At the DFT-r2SCAN level, the Si-W pair (SiHf–WHf) in monoclinic hafnium(IV) oxide (space group P2$_{1}$/c, #14) (total magnetic moment 1 μB for q = +3 and 0 μB for q = +2) (remark: the same atoms are lower as another defect; one charge would lose its carrier to a band; the host also self-traps holes; such energies were too low in their lab check) shows an optical ionization energy (vertical) for hole detrapping from charge +3 of 0.82 eV.